DFT results

compound  case  theory  remark  isotropic ¹¹⁹Sn hyperfine coupling constant A_iso [MHz]  A_dip(¹¹⁹Sn) (A∥ = A_iso + 2A_dip) [MHz]
cassiterite (tin dioxide)  chromium-for-tin substitution, charge +1, spin 1/2, about D2h symmetry, nucleus: Sn with 6 O at 2.04 to 2.12 Å, 3.17 Å from the atom with the most spin, mean of 2 alike  r²SCAN on HSE06 geometries  the ground state is unsure; the isotropic part lacks core polarization  -532  -11.4